Relaxed structures from a DFT study of the reaction AlMe2* → AlMe* + Me* (further dissociation; following AlMe3 → AlMe2* + Me*; the grafted Al is bonded to two O and one Zn of the surface) on bare wurtzite ZnO(10-10)

They can include metastable forms and reference structures, such as a clean host or a free molecule. Learned potentials proposed many of the starting structures, and made any amorphous part.

A slab (AlC3H9O64Zn64), relaxed in r2SCAN+rVV10 with the first 64 atoms held:
141
Lattice="12.9027 0 0 0 10.3924 0 0 0 25" pbc="T T F"
O 1.611 1.972 6
O 4.837 1.972 6
O 8.062 1.972 6
O 11.288 1.972 6
O 1.611 7.168 6
O 4.837 7.168 6
O 8.062 7.168 6
O 11.288 7.168 6
Zn 1.607 0.163 6.344
Zn 4.833 0.163 6.344
Zn 8.059 0.163 6.344
Zn 11.284 0.163 6.344
Zn 1.607 5.359 6.344
Zn 4.833 5.359 6.344
Zn 8.059 5.359 6.344
Zn 11.284 5.359 6.344
Zn 3.224 2.578 6.815
Zn 6.45 2.578 6.815
Zn 9.676 2.578 6.815
Zn 12.901 2.578 6.815
Zn 3.224 7.774 6.815
Zn 6.45 7.774 6.815
Zn 9.676 7.774 6.815
Zn 12.901 7.774 6.815
O 3.22 4.541 6.964
O 6.446 4.541 6.964
O 9.672 4.541 6.964
O 12.897 4.541 6.964
O 3.22 9.737 6.964
O 6.446 9.737 6.964
O 9.672 9.737 6.964
O 12.897 9.737 6.964
O 0.003 1.941 8.765
O 3.228 1.941 8.765
O 6.454 1.941 8.765
O 9.68 1.941 8.765
O 0.003 7.137 8.765
O 3.228 7.137 8.765
O 6.454 7.137 8.765
O 9.68 7.137 8.765
Zn -0.001 5.179 8.878
Zn 3.225 5.179 8.878
Zn 6.45 5.179 8.878
Zn 9.676 5.179 8.878
Zn -0.001 10.376 8.878
Zn 3.225 10.376 8.878
Zn 6.45 10.376 8.878
Zn 9.676 10.376 8.878
Zn 1.616 2.556 9.675
Zn 4.841 2.556 9.675
Zn 8.067 2.556 9.675
Zn 11.293 2.556 9.675
Zn 1.616 7.752 9.675
Zn 4.841 7.752 9.675
Zn 8.067 7.752 9.675
Zn 11.293 7.752 9.675
O 1.612 4.53 9.758
O 4.838 4.53 9.758
O 8.064 4.53 9.758
O 11.289 4.53 9.758
O 1.612 9.726 9.758
O 4.838 9.726 9.758
O 8.064 9.726 9.758
O 11.289 9.726 9.758
O 1.673 7.095 11.526
O 11.232 7.096 11.526
O 4.823 1.928 11.573
O 8.083 1.928 11.573
O 1.603 1.952 11.6
O 11.303 1.952 11.6
Zn 1.691 5.142 11.639
Zn 11.212 5.143 11.638
Zn 4.85 5.182 11.641
Zn 8.054 5.182 11.641
O 4.825 7.16 11.578
O 8.081 7.161 11.578
Zn 1.655 10.367 11.604
Zn 11.249 10.366 11.604
Zn 4.831 10.339 11.668
Zn 8.072 10.339 11.667
Zn 0.002 2.765 12.216
O 0.001 9.576 12.233
Zn 6.453 2.586 12.444
Zn 0.001 7.515 12.362
Zn 3.239 2.57 12.526
Zn 9.668 2.57 12.526
O 6.452 4.547 12.549
O 0 4.631 12.53
Zn 3.203 7.802 12.516
Zn 6.453 7.774 12.472
Zn 9.702 7.802 12.518
O 3.263 4.523 12.558
O 9.642 4.523 12.559
O 6.452 9.739 12.569
O 3.193 9.777 12.61
O 9.71 9.776 12.609
Zn 0 9.408 14.071
O 3.146 1.925 14.43
O 6.453 1.95 14.363
O 9.762 1.928 14.431
O 3.163 7.228 14.385
O 6.453 7.164 14.401
O 9.741 7.225 14.387
O 12.9 7.348 14.372
Zn 6.453 5.182 14.514
Zn 3.243 5.264 14.495
Zn 9.662 5.261 14.493
Zn 0.001 5.357 14.518
Zn 6.452 10.369 14.531
Zn 3.103 10.333 14.579
Zn 9.799 10.336 14.578
Zn 4.809 2.739 14.968
Zn 8.097 2.738 14.968
Zn 4.81 7.964 15.002
Zn 8.096 7.965 15.002
Zn 1.575 2.776 15.168
Zn 11.334 2.778 15.169
O 1.601 4.605 15.175
O 11.304 4.607 15.183
O 4.827 4.557 15.284
O 8.078 4.556 15.286
O 4.789 9.797 15.301
O 8.115 9.797 15.301
O 1.387 9.772 15.397
O 11.515 9.781 15.39
O 0.004 1.786 15.452
Zn 1.652 7.675 15.697
Zn 11.253 7.669 15.695
Al 12.901 0.206 16.276
C 1.91 7.041 17.524
H 10.449 6.18 17.596
C 11 7.122 17.551
H 1.349 6.121 17.686
H 2.967 6.822 17.701
H 11.961 6.98 18.048
H 10.442 7.889 18.093
C 12.888 0.187 18.215
H 1.589 7.791 18.25
H 0.957 0.462 18.635
H 12.151 0.88 18.631
H 12.644 9.583 18.591

A slab (AlC3H9O64Zn64), relaxed in r2SCAN+rVV10 with the first 64 atoms held:
141
Lattice="12.9027 0 0 0 10.3924 0 0 0 25" pbc="T T F"
O 1.611 1.972 6
O 4.837 1.972 6
O 8.062 1.972 6
O 11.288 1.972 6
O 1.611 7.168 6
O 4.837 7.168 6
O 8.062 7.168 6
O 11.288 7.168 6
Zn 1.607 0.163 6.344
Zn 4.833 0.163 6.344
Zn 8.059 0.163 6.344
Zn 11.284 0.163 6.344
Zn 1.607 5.359 6.344
Zn 4.833 5.359 6.344
Zn 8.059 5.359 6.344
Zn 11.284 5.359 6.344
Zn 3.224 2.578 6.815
Zn 6.45 2.578 6.815
Zn 9.676 2.578 6.815
Zn 12.901 2.578 6.815
Zn 3.224 7.774 6.815
Zn 6.45 7.774 6.815
Zn 9.676 7.774 6.815
Zn 12.901 7.774 6.815
O 3.22 4.541 6.964
O 6.446 4.541 6.964
O 9.672 4.541 6.964
O 12.897 4.541 6.964
O 3.22 9.737 6.964
O 6.446 9.737 6.964
O 9.672 9.737 6.964
O 12.897 9.737 6.964
O 0.003 1.941 8.765
O 3.228 1.941 8.765
O 6.454 1.941 8.765
O 9.68 1.941 8.765
O 0.003 7.137 8.765
O 3.228 7.137 8.765
O 6.454 7.137 8.765
O 9.68 7.137 8.765
Zn -0.001 5.179 8.878
Zn 3.225 5.179 8.878
Zn 6.45 5.179 8.878
Zn 9.676 5.179 8.878
Zn -0.001 10.376 8.878
Zn 3.225 10.376 8.878
Zn 6.45 10.376 8.878
Zn 9.676 10.376 8.878
Zn 1.616 2.556 9.675
Zn 4.841 2.556 9.675
Zn 8.067 2.556 9.675
Zn 11.293 2.556 9.675
Zn 1.616 7.752 9.675
Zn 4.841 7.752 9.675
Zn 8.067 7.752 9.675
Zn 11.293 7.752 9.675
O 1.612 4.53 9.758
O 4.838 4.53 9.758
O 8.064 4.53 9.758
O 11.289 4.53 9.758
O 1.612 9.726 9.758
O 4.838 9.726 9.758
O 8.064 9.726 9.758
O 11.289 9.726 9.758
O 1.672 7.094 11.527
O 11.23 7.093 11.524
O 4.825 1.928 11.572
O 8.082 1.927 11.572
O 1.605 1.953 11.6
O 11.303 1.952 11.6
Zn 1.69 5.14 11.64
Zn 11.214 5.139 11.64
Zn 4.851 5.183 11.641
Zn 8.054 5.182 11.641
O 4.823 7.161 11.579
O 8.08 7.16 11.577
Zn 1.655 10.368 11.604
Zn 11.249 10.367 11.604
Zn 4.833 10.339 11.667
Zn 8.073 10.338 11.668
Zn 0.002 2.758 12.224
O 0.001 9.576 12.232
Zn 6.454 2.586 12.445
Zn 12.901 7.516 12.358
Zn 3.241 2.572 12.524
Zn 9.666 2.568 12.526
O 6.452 4.548 12.55
O 0.001 4.626 12.532
Zn 3.201 7.803 12.517
Zn 6.453 7.775 12.471
Zn 9.702 7.802 12.515
O 3.263 4.526 12.561
O 9.641 4.521 12.559
O 6.452 9.74 12.571
O 3.194 9.777 12.608
O 9.711 9.777 12.612
Zn 12.896 9.406 14.07
O 3.151 1.928 14.428
O 9.762 1.929 14.432
O 6.454 1.951 14.363
O 3.162 7.235 14.39
O 6.454 7.166 14.4
O 9.737 7.225 14.382
O 12.887 7.351 14.368
Zn 6.454 5.184 14.515
Zn 3.245 5.27 14.496
Zn 9.66 5.263 14.492
Zn 0.004 5.363 14.517
Zn 6.453 10.371 14.533
Zn 3.105 10.336 14.575
Zn 9.803 10.337 14.583
Zn 4.812 2.743 14.969
Zn 8.098 2.738 14.971
Zn 4.814 7.969 14.999
Zn 8.097 7.968 15.003
Zn 1.581 2.788 15.154
Zn 11.336 2.787 15.153
O 1.603 4.615 15.18
O 11.305 4.616 15.183
O 4.827 4.561 15.287
O 8.078 4.556 15.286
O 4.789 9.8 15.303
O 8.116 9.801 15.303
O 0.008 1.786 15.396
O 1.391 9.771 15.393
O 11.52 9.79 15.396
Zn 1.655 7.683 15.701
Zn 11.253 7.667 15.691
Al 0.007 0.225 16.26
C 1.816 6.988 17.516
C 10.937 7.156 17.546
H 10.801 6.077 17.618
H 2.772 6.474 17.637
H 1.023 6.266 17.713
H 10.037 7.652 17.922
C 0.032 0.279 18.197
H 11.774 7.446 18.181
H 1.757 7.79 18.254
H 0.92 0.791 18.58
H 12.063 0.796 18.609
H 0.035 9.663 18.619

A slab (AlC3H9O64Zn64), relaxed in r2SCAN+rVV10 with the first 64 atoms held:
141
Lattice="12.9027 0 0 0 10.3924 0 0 0 25" pbc="T T F"
O 1.611 1.972 6
O 4.837 1.972 6
O 8.062 1.972 6
O 11.288 1.972 6
O 1.611 7.168 6
O 4.837 7.168 6
O 8.062 7.168 6
O 11.288 7.168 6
Zn 1.607 0.163 6.344
Zn 4.833 0.163 6.344
Zn 8.059 0.163 6.344
Zn 11.284 0.163 6.344
Zn 1.607 5.359 6.344
Zn 4.833 5.359 6.344
Zn 8.059 5.359 6.344
Zn 11.284 5.359 6.344
Zn 3.224 2.578 6.815
Zn 6.45 2.578 6.815
Zn 9.676 2.578 6.815
Zn 12.901 2.578 6.815
Zn 3.224 7.774 6.815
Zn 6.45 7.774 6.815
Zn 9.676 7.774 6.815
Zn 12.901 7.774 6.815
O 3.22 4.541 6.964
O 6.446 4.541 6.964
O 9.672 4.541 6.964
O 12.897 4.541 6.964
O 3.22 9.737 6.964
O 6.446 9.737 6.964
O 9.672 9.737 6.964
O 12.897 9.737 6.964
O 0.003 1.941 8.765
O 3.228 1.941 8.765
O 6.454 1.941 8.765
O 9.68 1.941 8.765
O 0.003 7.137 8.765
O 3.228 7.137 8.765
O 6.454 7.137 8.765
O 9.68 7.137 8.765
Zn -0.001 5.179 8.878
Zn 3.225 5.179 8.878
Zn 6.45 5.179 8.878
Zn 9.676 5.179 8.878
Zn -0.001 10.376 8.878
Zn 3.225 10.376 8.878
Zn 6.45 10.376 8.878
Zn 9.676 10.376 8.878
Zn 1.616 2.556 9.675
Zn 4.841 2.556 9.675
Zn 8.067 2.556 9.675
Zn 11.293 2.556 9.675
Zn 1.616 7.752 9.675
Zn 4.841 7.752 9.675
Zn 8.067 7.752 9.675
Zn 11.293 7.752 9.675
O 1.612 4.53 9.758
O 4.838 4.53 9.758
O 8.064 4.53 9.758
O 11.289 4.53 9.758
O 1.612 9.726 9.758
O 4.838 9.726 9.758
O 8.064 9.726 9.758
O 11.289 9.726 9.758
O 1.677 7.052 11.521
O 11.228 7.052 11.521
Zn 1.646 0.004 11.595
Zn 11.254 0.004 11.594
O 4.836 1.939 11.567
O 8.069 1.937 11.566
O 1.593 1.971 11.6
O 11.313 1.971 11.6
Zn 4.836 5.193 11.639
Zn 8.067 5.195 11.638
O 4.822 7.17 11.582
O 8.085 7.172 11.583
Zn 1.642 5.08 11.651
Zn 11.263 5.081 11.651
Zn 8.071 10.348 11.657
Zn 4.835 10.35 11.655
O -0.001 9.55 12.181
Zn 0.002 7.504 12.305
Zn 6.453 2.617 12.436
Zn 3.241 2.586 12.475
Zn 9.665 2.585 12.474
O 6.452 4.578 12.548
Zn 3.187 7.816 12.493
Zn 6.453 7.797 12.459
Zn 9.72 7.815 12.496
Zn 0.002 2.567 12.557
O 0.001 4.547 12.599
O 3.253 4.545 12.585
O 9.651 4.544 12.581
O 3.196 9.788 12.581
O 6.452 9.76 12.568
O 9.709 9.787 12.589
Zn 12.879 9.344 14.024
O 3.182 1.99 14.402
O 6.451 1.997 14.357
O 9.723 1.995 14.402
O 6.453 7.218 14.398
O 3.147 7.298 14.388
O 9.755 7.288 14.391
O 12.893 7.375 14.37
Zn 3.122 0.004 14.526
Zn 6.451 0.026 14.519
Zn 9.782 0.008 14.537
Zn 6.452 5.24 14.503
Zn 3.25 5.338 14.497
Zn 9.65 5.326 14.492
Zn 0.004 5.386 14.503
O 0.006 1.975 14.568
Zn 4.827 2.812 14.96
Zn 8.075 2.809 14.96
Zn 1.651 2.952 15.002
Zn 11.261 2.95 14.998
Zn 4.81 8.027 14.983
Zn 8.096 8.027 14.984
O 4.829 4.627 15.291
O 8.073 4.623 15.292
O 1.609 4.749 15.288
O 11.296 4.75 15.287
O 4.786 9.856 15.287
O 8.115 9.856 15.288
O 1.365 9.964 15.271
O 11.537 9.994 15.285
Zn 1.649 7.745 15.68
Zn 11.253 7.702 15.682
Al 0.011 0.617 15.83
C 0.042 1.482 17.577
C 1.814 7.392 17.585
C 11.079 7.524 17.608
H 0.892 2.158 17.723
H 12.048 2.078 17.78
H 2.818 7.027 17.816
H 11.241 6.488 17.906
H 1.099 6.625 17.884
H 10.078 7.826 17.926
H 11.806 8.157 18.119
H 1.63 8.296 18.167
H 0.103 0.73 18.369
